DFT results

C15 ScAl2 (Fd-3m) (+3% biaxial strain in the (001) plane) was studied in PET-OMat-S (machine-learned potential), where its atomic volume equals 19.1 Å3/atom.

Ti4V4CN7 (Amm2) was studied in r2SCAN+rVV10 (remark: doubtful), where its density of states within about 0.4 eV of the Fermi energy equals 0.500 states/eV per atom, its spin polarization around the Fermi energy equals 25.52 % and its maximum local spin moment equals 1.441 μ_B.

Within CHGNet 0.3.0 (machine-learned potential), beta-zirconium is found to have an energy per atom referenced to the P6/mmm structure of -35.27 meV atom⁻¹.

SnSi₃C₂Ge₂ (P3m1, no. 156) was studied in WC, where its calculated VBM–CBM gap equals 0.00 eV.

Within GFN1-xTB (tight binding), W2S3Se (Cm) (-0.5% uniaxial strain along [010]) is found to have an atomic volume of 17.2 Å3/atom.

the Sn-Bi compound Sn₃Bi₂ (Pn3̄m, no. 224) (at 1 GPa) was studied in PBEsol, where its lattice constant a equals 7.146 Å, its D_calc equals 7.045 g cm⁻³, its average nearest-neighbor distance equals 3.094 Å, its minimum first-shell distance around Bi equals 3.094 Å, its longest Bi bond length in the first coordination shell equals 3.094 Å and its volumetric strain equals -2.443 %.

In experiments on CaTl3 (Pm-3m), a = 4.79 Å (L1_2). the Ca-Tl compound CaTl₃ (Pm3̄m, no. 221) was studied in PBE, where its D_calc equals 9.244 g cm⁻³, its average nearest-neighbor distance equals 3.462 Å, its lattice constant a equals 4.896 Å and its average Tl-site bond length (12 nearest neighbors) equals 3.462 Å.

A 2D sheet of GeSSe was studied in r²SCAN, where its hole effective mass mh* harmonically averaged over directions equals 0.361 m0.

Al₄As₃Sb (Cm, no. 8) was studied in PBEsol, where its minimum first-shell distance around As equals 2.442 Å and its longest As bond length in the first coordination shell equals 2.499 Å.

When AlScO3 (perovskite, Pnma) is measured, the density is 4.28 g/cm³. Within PBE, AlScO3 (Pm-3m) is found to have a D_calc of 4.112 g cm⁻³, an average nearest-neighbor distance of 1.974 Å, a lattice constant a of 3.645 Å and an average Sc-site bond length (12 nearest neighbors) of 2.578 Å.

Within SevenNet-l3i5 (machine-learned potential), the manganese nickel gallium nitride Mn₂NiGaN (P4/mmm, no. 123) (+1.8% shear, axes [001] and [100]) is found to have a ΔE vs. the undeformed cell of 0.367 meV atom⁻¹ and a τ_shear of 0.589 GPa.

the Ba-Hf-Zn compound BaHfZn₂ (P4/mmm, no. 123) (uniaxial strain ∥ [110]: +2%, transverse dimensions constant) was studied in SevenNet-l3i5 (machine-learned potential) (remark: doubtful: it relaxed to a cell whose proportions differ from the given one's by over 8%; without LO-TO splitting), where its ω_max(Γ) equals 162 cm^-1.

Within PBE, Al₃PAs₂ (Imm2, no. 44) (at 6 GPa) (remark: without LO-TO splitting) is found to have an ω_max(Γ) of 450 cm^-1.

CdAlGaS4 (P2) (+2% uniaxial strain along [100], other dimensions held) was studied in HSE06@PBE, where its calculated direct band gap equals 3.313 eV.

Within r²SCAN, the lead bismuth niobium oxide Pb₂BiNbO₆ (Amm2, no. 38) is found to have a D_calc of 7.934 g cm⁻³, an average nearest-neighbor distance of 2.064 Å, a lattice constant a of 8.036 Å, a unit cell dimension b of 6.399 Å, a c lattice constant of 6.613 Å and an average Pb-site bond length (5 nearest neighbors) of 2.571 Å.

the Mg-In compound MgIn₃ (Pm3̄m, no. 221) was studied in MACE-MPA-0 (machine-learned potential) (remark: without LO-TO splitting), where its ω_max(Γ) equals 156 cm^-1.